| formula | symmetry | case | functional | density of states within about 0.2 eV of the Fermi level [states/eV per atom] |
|---|---|---|---|---|
| V5Mo4 | P-3m1 | on the lattice of Nb5Mo4 | DFT-HSE06 | 1.005 |